Simulation summary

Compound, Space group, Method, Average volume per atom [Å³ per atom]
Y3Ru2Ga, P4/mmm, DFT-PBEsol, 20.0